Computed values

HSE12 gives IrCuZnGa (100) [I-4m2] (film thickness 5.7 Å) (remark: doubtful: it includes the strain energy of another functional's geometry) a surface energy of 1.55 J/m2.
PBEsol predicts that the (110) surface of ScHfN2 [P4/mmm] (11.2 Å film) has a surface energy of 1.66 J/m2.
r2SCAN predicts that MnMoP₂ (11-20) [P6₃/mmc] (film thickness 4.8 Å) (remark: doubtful) has a surface energy of 1.86 J/m2.
r2SCAN gives HfAgCuIn (110) [F-43m] (film thickness 9.2 Å) a surface energy of 1.36 J/m2.